When tetragonal As2O2Se (I4/mmm) is calculated with HSE06, the cell volume per atom is 14 Å³ per atom. We ran PET-OMAD-S (machine-learned potential) on ScInN2 (P4/nmm) and found that its cell volume per atom is 12 Å³ per atom. When tetragonal BaAu2BAs (I4mm) is calculated with optB86b-vdW, the E_form is -0.2 eV atom⁻¹. We ran HSE06 on monoclinic Al3PAsSb (Cm) and found that its calculated band gap is 1.5 eV.